| compound | space group | system | theory | remark | isotropic hyperfine parameter a(⁶⁹Ga) [MHz] | b(⁶⁹Ga) (axial hf term, A∥ = a + 2b) [MHz] |
|---|---|---|---|---|---|---|
| GaN | - | Ga-on-N antisite defect, charge +2, spin 1, about C3v symmetry, nucleus: Ga with 4 N at 1.92 to 1.95 Å, 5.01 Å from the atom with the most spin, mean of 6 alike | PBEsol on HSE06 geometries | the isotropic part lacks core polarization | 19.4 | 2.07 |
| β-Ga₂O₃ | C2/m | gallium–oxygen divacancy, charge 0, spin 1/2, on the Ga site with 4 O at a mean 1.84 Å and the O site with 3 Ga at a mean 1.91 Å, about Cs symmetry, nucleus: Ga with 4 O at 1.81 to 1.89 Å, 3.29 Å from the atom with the most spin, mean of 2 alike | PBEsol on HSE06 geometries | the isotropic part lacks core polarization | -3.59 | 0.38 |